DFT results

crystal & symmetry & case & method & remark & conduction-band effective mass [mₑ] \\
\hline
MgCd2Se3 & P21 & - & r2SCAN meta-GGA & - & 0.15 \\
MgCdGa₂Al₂O₈ & Imm2, orthorhombic & +1% uniaxial strain along [100] & r2SCAN meta-GGA & - & 0.31 \\
WMoSe₂Te₂ & P6̄m2, hexagonal & +2.25% uniaxial strain along [1-100], other dimensions held & PBE+rVV10L & - & 0.48 \\
HfPtS₂Se₂ & - & 2D sheet, +1.6% biaxial strain in its plane & DFT (PBEsol) & - & 0.41 \\
Na₂Ba₆BiAsO₁₂ & R3̄, rhombohedral & - & DFT-LDA & - & 0.62 \\
Zn₃SiO₅ & P4/nmm, tetragonal & - & DFT (PBE) & - & 0.27 \\
antimony sulfide & C2/m, monoclinic & - & PBE+D3(BJ) & - & 0.24 \\
lanthanum gadolinium oxide & P3m1, trigonal & - & r2SCAN meta-GGA & doubtful & 0.91 \\
GeSn₅N₈ & F4̄3m, cubic & +1.5% uniaxial strain along [001] & SCAN & - & 0.11 \\
rhombohedral BiAlO₃ & - & - & RPBE & - & 0.42 \\
Hf₂S₃Se & P3m1, trigonal & - & PBE+D3(BJ) & - & 0.60 \\
NaLi₆BiO₆ & R3̄m, rhombohedral & - & DFT (PBEsol) & - & 0.46 \\
SrAg₄CaO₄ & C2, monoclinic & - & DFT (PBE) & - & 0.95 \\
Y₂SiGeO₇ & Cm, monoclinic & -3% uniaxial strain along [010] & r2SCAN meta-GGA & - & 0.49 \\
W₂MoS₆ & - & 2D sheet, -1% biaxial strain in its plane & DFT (PBEsol) & doubtful & 0.73 \\
Ba₄Zr₃SnO₁₂ & P4/mmm, tetragonal & +2% biaxial strain in the (001) plane & vdW-DF-cx & - & 0.58 \\